At the r2SCAN on HSE06 geometries level, the vacancy–Ga complex (V(N)–Ga(Al)) in wurtzite aluminum nitride (charge 0, spin 1/2, about C1 symmetry, nucleus: N with 3 Al at 1.86 to 1.88 Å and 1 Ga at 1.97 Å, 1.97 Å from the atom with the most spin) shows an e²Qq/h (¹⁴N) of 1.07 MHz and an integrated spin magnetization in the atom's Voronoi volume of 0.051 electrons. According to r2SCAN on r2SCAN+rVV10 geometries, a C atom (in C2H5; bonded to 3 H and C) of reacted ZnEt2 (split into C2H5Zn (on C and Si) and C2H5 (on Si)) on bare 4H-SiC(11-20) (coverage 0.93 per nm²) (remark: other products may be lower) has a C Bader charge (ground state) of 0.01 e, a Q_Bader of C (final state, incl. core-hole charge) of -1.09 e and a ΔN_Bader of the adsorbate (core-hole state minus ground state, overestimates charge transfer) of 0.25. According to r2SCAN+rVV10, an IrAl(001)/PbZr0.5Ti0.5O3(001)/IrAl(001) capacitor (P4mm film, Ir-terminated electrodes) under short-circuit boundary conditions (16 cation planes thick, ending in (Zr,Ti)O2 below and PbO above, ordered alloy, CsCl-type IrAl strained to fit the film, abrupt single-domain model, polarized away from the top interface) (remark: not checked against measurements; the electrode is strained by up to 5.7%; carriers spilled into the film in r2SCAN+rVV10, so barriers and fields reflect a pinned band edge, not the interface) has an out-of-plane polarization at the film center normalized to the bulk value of 85 %. According to PBE0-D3(BJ)/SMD//B3LYP-D4, aqueous-phase scission of the zirconium–oxygen bond in ZrF3-OZr(OH)3 (a molecular model for ZrO2) by HF (extra explicit waters: 3, etchant: 1 M, path: new group binds to the metal first) (remark: this method missed its lab check; includes the metal's uptake of water; the metal may hold too few waters; forms with a further bridge, which can be much lower, were left out) has a G_rel of the product complex (25 °C, reference: infinitely separated reactants) of -86.1 kJ/mol. According to DD-RSH-CAM, Ag on Si's site in ZrSiO4 (I41/amd) has a full width at half maximum of the emission band at 300 K for electron capture at charge -1 of 0.73 eV. According to rev-vdW-DF2, the band of the symmetric N-H stretch of NH2 bonded to Si (one mode per cell) at the reacting site after the step Ru(dmbd)(CO)3 → Ru(dmbd)(CO)2* + CO (dmbd = 2,3-dimethylbutadiene) on (0001) surface of β-Si3N4 bearing 6.0 NH2 and 6.0 NH per square nanometer (1.5 nm² per periodic cell) (remark: the product may have lower forms) has a mean internuclear distance r of the bonds taking part in the stretch of 1.024 Å. According to TASK on r2SCAN geometries, W-substituted R3m InGaZnO4 (Ga-site fraction 4%, dopant density 4.9×10²⁰ cm⁻³) (Ga and Zn on distinct layers, neutral supercell dopants, host r2SCAN lattice constants, 3m site symmetry, SOC neglected) (remark: not checked against measurements; another form is close in energy, and other methods may prefer it) has a scattering potential of the dopant for conduction electrons (product of cell volume and r.m.s. matrix element, wave vector change 0.50 Å⁻¹, 0.80 eV from the band edge) of 11 eV Å³. According to harmonic transition-state theory on rev-vdW-DF2, the reaction Co(Me-amd)2* + H* → Co(Me-amd)* + HMe-amd* on Si-terminated CoSi2(111) precovered with 8.1 H per nm² (1.49 nm² cell, HMe-amd: N,N'-dimethylacetamidine, Me-amd: N,N'-dimethylacetamidinate) (remark: this method missed its lab check on clean surfaces' barriers; it may split as it lands; the layer has a lower arrangement that the search missed; may be too fast, as any rise to the separated fragments isn't counted) has a log10 k_fwd (s⁻¹ per site, unit coverages) at 200 °C of 0.0, a log10 k_fwd (s⁻¹ per site, unit coverages) at 300 °C of 2.3 and a log10 k_fwd (s⁻¹ per site, unit coverages) at 400 °C of 3.9.